Computed values

Formula  Symmetry  Theory  Result
As1 Ba2 P1 Si1  Pmmn  r2SCAN+rVV10  volume-normalised absorption cross-section of a small spherical particle in water over 400–700 nm 17 μm²/μm³; volume-normalised absorption cross-section of a small spherical particle in water over 700–1350 nm 4.8 μm²/μm³
C26H36N2O2  P-1  r2SCAN+rVV10  m_h* (14° from b*) 27 mₑ; effective hole mass along a direction 13° from the a axis 36 mₑ
Ag1 F5 Sr1  C2/c  r²SCAN  maximum integrated spin magnetization within an atomic sphere 0.83 μ_B; total energy of the lowest non-AM ordering minus that of the lowest AM ordering -2.7 meV per magnetic atom
Ni1 Sn1  Pbam  r²SCAN  g(E_F) 0.33 per eV per atom
ordered Mg0.5Hg0.5Se  Pna2_1  r2SCAN+rVV10  calculated direct gap E_g^dir 1.28 eV; calculated band-gap energy (incl. SOC) 1.18 eV
Al1 Cu5 Zn4  P4/mmm  r²SCAN  electron occupation of the 3d subshell per copper atom 9.8; DOS-weighted average of E − E_F over occupied Cu 3d states -3.64 eV; electron occupation of the 3d subshell per zinc atom 10; DOS-weighted average of E − E_F over occupied Zn 3d states -7.78 eV; electron occupation of the 3p subshell per aluminum atom 2.8; DOS-weighted average of E − E_F over occupied Al 3p states -4.57 eV
Co6 F11 O1  Amm2  r2SCAN+U  m_e*[100] 7.1 mₑ
In2Sn4Bi  Cmmm  r²SCAN  bare Drude plasma energy 7.48 eV; unscreened plasma energy (minimum over polarisation directions) 5.43 eV; lowest plasmon excitation energy 12.38 eV; plasmonic figure of merit −ε′/ε″ at 633 nm 1.7; solar absorptance of an opaque sample 15 %; fraction of daylight transmitted by a 10-nm-thick film 12 %
Al2 Ca5 Ge2 N8  Pbcn  r2SCAN + spin-orbit coupling  spin-orbit-induced spin splitting in the valence band 0.00 meV; VB spin-splitting coefficient α 0.00 eV Å; CB spin splitting 0.00 meV; spin-splitting parameter α of the conduction band 0.00 eV Å
Ag5Au5Al2  C2/m  r²SCAN  mean Bader atomic volume of silver 16.6 Å^3; mean Bader atomic volume of gold 21.5 Å^3; mean Bader atomic volume of aluminum 7.2 Å^3
Sr3Pt2Ga3  Cmcm  r²SCAN  electron occupation of the 5d subshell per platinum atom 9.2; DOS-weighted average of E − E_F over occupied Pt 5d states -3.36 eV; electron occupation of the 4s subshell per gallium atom 1.5; DOS-weighted average of E − E_F over occupied Ga 4s states -6.12 eV; electron occupation of the 4p subshell per gallium atom 2.5; DOS-weighted average of E − E_F over occupied Ga 4p states -2.23 eV
Ca1 Mg1 Pt1  Pnma  r²SCAN  real part of the dielectric function at 633 nm -7.9; imaginary part of the dielectric function at 633 nm 20
MgPd2Au5  Pbam  r²SCAN  Im ε_inter at ħω = 0.5 eV 77; Im ε_inter at ħω = 0.75 eV 65; Im ε_inter at ħω = 1 eV 41; Im ε_inter at ħω = 1.25 eV 28; Im ε_inter at ħω = 1.5 eV 21; Im ε_inter at ħω = 2 eV 13
Ir1 Pt1 Zn1 Zr1  I-4m2  r²SCAN  Im ε_inter at ħω = 3 eV 18; Im ε_inter at ħω = 5 eV 12
palladium disulfide (PdS2)  P2_1/c  r2SCAN+rVV10  electron occupation of the 4d subshell per palladium atom 8.9; occupied Pd 4d band centre relative to the VBM -3.07 eV; electron occupation of the 3p subshell per sulfur atom 4.3; occupied S 3p band centre relative to the VBM -4.39 eV
Co2 Cu1 Se4  C2/m  r²SCAN  mean net atomic charge of Cu from Bader analysis 0.54 e; mean net atomic charge of Co from Bader analysis 0.56 e; mean net atomic charge of Se from Bader analysis -0.41 e
Ba2 O9 P2 Te1  P-1  r²SCAN  mean net atomic charge of Ba from Bader analysis 1.69 e; mean net atomic charge of P from Bader analysis 3.85 e; mean net atomic charge of Te from Bader analysis 2.47 e; mean net atomic charge of O from Bader analysis -1.51 e
Ce4 H4 N5 Th1  I-4  r²SCAN  splitting between the top valence band and the next same-spin band 1.35 eV; energy offset to the valence-band maximum of the other spin channel 1.38 eV
Ga1 Mn2 Nb1  Fm-3m  r²SCAN  net spin moment 1.39 μ_B/atom
Ti2MoNi9  P4/mmm  r²SCAN  colour parameter L* 85; CIELAB a* 0.00; CIE b* -1; chroma C* 1
Ge1 Mn3 O4  Pmn2_1  r2SCAN+U  modulus of rigidity 15.4 GPa; E 43.6 GPa; transverse contraction ratio 0.41; volumetric mass density 4.53 g/cm3; bulk modulus B 85.3 GPa; elastic anisotropy (universal index) 8.5
Tl2Ni3S4  Fmmm  r²SCAN  energy separation between the two highest valence bands 0.18 eV
C1 Nb1 Ti3  C2/m  r²SCAN  ρλ along the worst axis 19.4 ×10⁻¹⁶ Ω m²
In1 Mg1 Se5 Sn2  Cmc2_1  r2SCAN+rVV10  principal EFG component V_zz at the Mg site -0.14 ×10²¹ V/m²; asymmetry parameter η of the Mg EFG tensor 0.36; absolute value of eQV_zz/h at the magnesium nucleus 0.682 MHz; highest Mg NQR frequency 0.200 MHz; principal EFG component V_zz at the In site 7.19 ×10²¹ V/m²; asymmetry parameter η of the In EFG tensor 0.46